compound, case, functional, remark, result
amorphous indium gallium zinc oxide with an atomic ratio of In:Ga:Zn = 2:3:1, "Ga atom (bonded to 4 O; 2.80 Å from the defect) at interstitial H (charge -1; as H on metal; nearest metals Ga at 1.7 Å, In at 2.2 Å, Ga at 2.8 Å, Zn at 2.9 Å and In at 3.0 Å)", LAK on r2SCAN geometries, such values missed their lab check; a learned potential made the glass; usually not the lowest form at this charge; includes a lasting rearrangement of the glass, quadrupole coupling C_Q of ⁷¹Ga 13.0 MHz
amorphous Ga-Zn mixed oxide with a molar Ga-to-Zn ratio of 1:2, "Ga atom (bonded to 4 O; 3.65 Å from the defect) at interstitial H (charge +1; as a hydroxyl; nearest metals Zn at 2.3 Å, Zn at 2.4 Å, Ga at 2.5 Å, Zn at 2.5 Å and Zn at 2.5 Å)", HSE06 on r2SCAN geometries, such values missed their lab check; a learned potential made the glass, quadrupole coupling C_Q of ⁷¹Ga -21.3 MHz
amorphous Ga-Zn mixed oxide with a molar Ga-to-Zn ratio of 2:1, "Ga atom (bonded to 5 O; 3.54 Å from the defect) at interstitial H (charge -1; as H on metal; nearest metals Ga at 1.6 Å, Ga at 3.3 Å, Ga at 3.4 Å, Ga at 3.5 Å and Ga at 3.5 Å)", LAK on r2SCAN geometries, such values missed their lab check; a learned potential made the glass; usually not the lowest form at this charge, quadrupole coupling C_Q of ⁷¹Ga -17.6 MHz
amorphous In-Ga-Zn oxide (In:Ga:Zn = 5:1:3), "Ga atom (bonded to 4 O at 1.79 to 1.87 Å), defect-free, quenched sample 5", r2SCAN, such values missed their lab check; a learned potential made the glass, quadrupole coupling C_Q of ⁷¹Ga 7.9 MHz; field-gradient asymmetry η 0.73
Ga2O3 in the amorphous phase, "Ga atom (bonded to 4 O; 3.74 Å from the defect) at an O vacancy (charge +2; the missing O was bonded to 3 Ga; nearest metals Ga at 2.4 Å, Ga at 2.7 Å, Ga at 2.8 Å, Ga at 3.0 Å and Ga at 3.0 Å)", HSE06 on r2SCAN geometries, such values missed their lab check; a learned potential made the glass, quadrupole coupling C_Q of ⁷¹Ga -9.6 MHz
amorphous In-Ga-Zn oxide (In:Ga:Zn = 3:2:1), "Ga atom (with a share of the trapped electrons; neighbours O at 1.90, 1.94, 1.96 and 2.14 Å; nearest metal In at 2.60 Å; 2.17 Å from the defect) at an O vacancy with one H 2.3 Å away (charge -1; as H on metal; the missing O was bonded to 2 In and 2 Ga; the metals nearest to the vacant site are In at 1.8 Å, Ga at 2.2 Å, In at 2.4 Å, Ga at 2.4 Å and In at 2.8 Å)", LAK on r2SCAN geometries, "such values missed their lab check; a learned potential made the glass; metals trap two of the electrons, and in HSE06 such forms are almost never as stable as charge +1; the sign means little, as η is near 1", quadrupole coupling C_Q of ⁷¹Ga -17.1 MHz; field-gradient asymmetry η 0.89
amorphous Ga-Zn oxide (Ga:Zn = 5:1), "Ga atom (bonded to 4 O; 3.87 Å from the defect) at an O vacancy (charge +2; the missing O was bonded to 3 Ga; nearest metals Ga at 2.2 Å, Ga at 2.4 Å, Ga at 2.5 Å, Ga at 2.5 Å and Ga at 2.8 Å)", r2SCAN, such values missed their lab check; a learned potential made the glass; includes a lasting rearrangement of the glass, quadrupole coupling C_Q of ⁷¹Ga 19.4 MHz; field-gradient asymmetry η 0.89
amorphous indium gallium zinc oxide with an atomic ratio of In:Ga:Zn = 1:3:2, "Ga atom (with a share of the trapped electrons; neighbours O at 1.91, 1.91 and 1.98 Å; nearest metal In at 2.68 Å; 2.96 Å from the defect) at interstitial H (charge -1; as a hydroxyl; nearest metals Ga at 2.4 Å, Zn at 2.4 Å, In at 2.7 Å, Ga at 3.0 Å and Ga at 3.0 Å)", HSE06 on r2SCAN geometries, "such values missed their lab check; a learned potential made the glass; metals trap two of the electrons, and in HSE06 such forms are almost never as stable as charge +1; the sign means little, as η is near 1", quadrupole coupling C_Q of ⁷¹Ga -20.9 MHz; field-gradient asymmetry η 0.97
amorphous In-Ga oxide (In:Ga = 1:1), "Ga atom (bonded to 4 O; to 5 O without the defect; 2.29 Å from the defect) at an O vacancy (charge +2; the missing O was bonded to 1 In and 3 Ga; nearest metals Ga at 2.2 Å, Ga at 2.3 Å, Ga at 2.3 Å, In at 2.7 Å and Ga at 3.0 Å)", HSE06 on r2SCAN geometries, such values missed their lab check; a learned potential made the glass, quadrupole coupling C_Q of ⁷¹Ga 33.6 MHz
amorphous In-Ga mixed oxide with a molar In-to-Ga ratio of 2:1, "Ga atom (bonded to 4 O; 2.89 Å from the defect) at interstitial H (charge -1; as a hydroxyl; nearest metals In at 2.5 Å, Ga at 2.7 Å, In at 2.8 Å, In at 2.8 Å and Ga at 2.9 Å)", r2SCAN, "such values missed their lab check; a learned potential made the glass; it may ionize in a larger cell; metals trap two of the electrons, and in HSE06 such forms are almost never as stable as charge +1; includes a lasting rearrangement of the glass", quadrupole coupling C_Q of ⁷¹Ga -16.3 MHz; field-gradient asymmetry η 0.52
amorphous In-Ga-Zn oxide (In:Ga:Zn = 1:4:1), "Ga atom (bonded to 4 O; 3.52 Å from the defect) at an O vacancy (charge +2; the missing O was bonded to 1 Ga and 2 Zn; nearest metals Ga at 2.2 Å, Zn at 2.4 Å, Zn at 2.6 Å, Ga at 3.2 Å and Ga at 3.5 Å)", LAK on r2SCAN geometries, such values missed their lab check; a learned potential made the glass; includes a lasting rearrangement of the glass, quadrupole coupling C_Q of ⁷¹Ga -18.7 MHz
amorphous Ga-Zn oxide (Ga:Zn = 1:1), "Ga atom (bonded to 4 O; 3.70 Å from the defect) at interstitial H (charge -1; as H on metal; nearest metals Zn at 1.6 Å, Zn at 1.7 Å, Ga at 3.2 Å, Ga at 3.2 Å and Ga at 3.5 Å)", HSE06 on r2SCAN geometries, such values missed their lab check; a learned potential made the glass; usually not the lowest form at this charge; includes a lasting rearrangement of the glass, quadrupole coupling C_Q of ⁷¹Ga 5.9 MHz
amorphous In-Ga mixed oxide with a molar In-to-Ga ratio of 1:5, "Ga atom (bonded to 6 O; 2.92 Å from the defect) at interstitial H (charge -1; as H on metal; nearest metals Ga at 1.6 Å, Ga at 1.9 Å, Ga at 2.6 Å, Ga at 2.9 Å and Ga at 3.0 Å)", HSE06 on r2SCAN geometries, "such values missed their lab check; a learned potential made the glass; usually not the lowest form at this charge; the sign means little, as η is near 1", quadrupole coupling C_Q of ⁷¹Ga 4.4 MHz
amorphous InGaZnO4 cooled from the melt at 3 K/ps, "Ga atom (neighbours O at 1.82, 1.83, 1.88 and 1.96 Å; nearest metal Zn at 2.91 Å; 2.09 Å from the defect) at an O vacancy (charge +2; the missing O was bonded to 2 In and 1 Ga; nearest metals In at 2.0 Å, Ga at 2.1 Å, Ga at 2.5 Å, In at 2.7 Å and Ga at 3.3 Å)", LAK on r2SCAN geometries, such values missed their lab check; a learned potential made the glass, quadrupole coupling C_Q of ⁷¹Ga 32.4 MHz; field-gradient asymmetry η 0.72
amorphous In-Ga mixed oxide with a molar In-to-Ga ratio of 1:2, "Ga atom (bonded to 5 O; 3.76 Å from the defect) at interstitial H (charge -1; as a hydroxyl; nearest metals Ga at 2.4 Å, Ga at 2.5 Å, Ga at 2.5 Å, In at 2.9 Å and Ga at 3.2 Å)", r2SCAN, "such values missed their lab check; a learned potential made the glass; metals trap two of the electrons, and in HSE06 such forms are almost never as stable as charge +1", quadrupole coupling C_Q of ⁷¹Ga -11.7 MHz; field-gradient asymmetry η 0.84
amorphous In-Ga-Zn oxide (In:Ga:Zn = 2:1:3), "Ga atom (bonded to 4 O at 1.79 to 1.88 Å), defect-free, quenched sample 3", HSE06 on r2SCAN geometries, such values missed their lab check; a learned potential made the glass, quadrupole coupling C_Q of ⁷¹Ga -13.4 MHz
amorphous indium gallium zinc oxide with an atomic ratio of In:Ga:Zn = 1:3:6, "Ga atom (bonded to 5 O; 2.38 Å from the defect) at interstitial H (charge +1; as a hydroxyl; nearest metals Ga at 2.4 Å, Zn at 2.6 Å, Zn at 2.6 Å, Ga at 2.8 Å and Zn at 3.1 Å)", HSE06 on r2SCAN geometries, such values missed their lab check; a learned potential made the glass, quadrupole coupling C_Q of ⁷¹Ga 8.8 MHz
amorphous indium gallium zinc oxide with an atomic ratio of In:Ga:Zn = 2:1:2, "Ga atom (with a share of the trapped electrons; neighbours O at 1.86, 1.86 and 1.88 Å; nearest metal Ga at 2.39 Å; 2.31 Å from the defect) at interstitial H (charge -1; as a hydroxyl; nearest metals Ga at 2.3 Å, Ga at 2.5 Å, Ga at 2.6 Å, Zn at 2.6 Å and In at 2.6 Å)", r2SCAN, "such values missed their lab check; a learned potential made the glass; metals trap two of the electrons, and in HSE06 such forms are almost never as stable as charge +1; includes a lasting rearrangement of the glass", quadrupole coupling C_Q of ⁷¹Ga -19.7 MHz; field-gradient asymmetry η 0.12
amorphous Ga-Zn mixed oxide with a molar Ga-to-Zn ratio of 1:5, "Ga atom (bonded to 4 O and 1 H; to 4 O without the defect; 1.72 Å from the defect) at interstitial H (charge -1; as H on metal; nearest metals Zn at 1.6 Å, Ga at 1.7 Å, Ga at 3.1 Å, Zn at 3.2 Å and Zn at 3.4 Å)", r2SCAN, such values missed their lab check; a learned potential made the glass; usually not the lowest form at this charge, quadrupole coupling C_Q of ⁷¹Ga 8.5 MHz; field-gradient asymmetry η 0.15
amorphous In-Ga mixed oxide with a molar In-to-Ga ratio of 3:1, "Ga atom (bonded to 6 O; 2.41 Å from the defect) at two interstitial H from a split H2 (charge 0; as one H on metal and a hydroxyl; the metals nearest to either H are In at 1.9 Å, In at 2.4 Å, Ga at 2.4 Å, In at 2.5 Å and In at 2.9 Å)", r2SCAN, "such values missed their lab check; a learned potential made the glass; the sign means little, as η is near 1", quadrupole coupling C_Q of ⁷¹Ga 12.3 MHz; field-gradient asymmetry η 0.90
amorphous indium gallium zinc oxide with an atomic ratio of In:Ga:Zn = 1:2:1, "Ga atom (bonded to 4 O; 2.90 Å from the defect) at interstitial H (charge -1; as a hydroxyl; nearest metals Ga at 2.4 Å, Ga at 2.4 Å, In at 2.8 Å, Ga at 2.9 Å and Ga at 3.0 Å)", r2SCAN, "such values missed their lab check; a learned potential made the glass; it may ionize in a larger cell; metals trap two of the electrons, and in HSE06 such forms are almost never as stable as charge +1; includes a lasting rearrangement of the glass", quadrupole coupling C_Q of ⁷¹Ga 21.4 MHz; field-gradient asymmetry η 0.61